Computed values

| crystal | symmetry | system | functional | remark | result |
|---|---|---|---|---|---|
| rutile SnO2 | P42/mnm | Cr on Sn's site, net spin 1 μB at charge +1 and 2 μB at charge 0 | r²SCAN | the spin is unsure; the carrier changes its orbital on the way; such barriers missed their lab check, and real ones can be far lower | classical barrier to electron trapping by the defect in charge state +1, from configuration-coordinate curves 0.30 eV; Marcus barrier for electron capture in charge state +1 0.36 eV; height of the crossing point above the initial-state minimum in the configuration coordinate diagram, hole capture at q = 0 0.07 eV; Marcus hole-capture barrier, q = 0 0.07 eV |
| wurtzite ZnO | P63mc | Ru on Zn's site, net spin 1 μB at charge +3 and 0 μB at charge +2 | HSE | such barriers missed their lab check, and real ones can be far lower | classical barrier to electron trapping by the defect in charge state +3, from configuration-coordinate curves 0.59 eV; Marcus barrier for electron capture in charge state +3 0.70 eV; height of the crossing point above the initial-state minimum in the configuration coordinate diagram, hole capture at q = +2 0.11 eV; Marcus hole-capture barrier, q = +2 0.11 eV |